First-principles data

[r2SCAN + a Boltzmann size-effect model] LiRh3 [Imm2], (111) top surface, current along [10-1], single crystal with fully diffuse surfaces (remark: not checked against measurements; its bulk resistivity comes from a calculation that missed its lab check): square-wire resistivity at 295 K and 5 nm linewidth = 21.1 μΩ·cm, square-wire resistivity at 295 K and 10 nm linewidth = 16.2 μΩ·cm, square-wire resistivity at 295 K and 20 nm linewidth = 13.6 μΩ·cm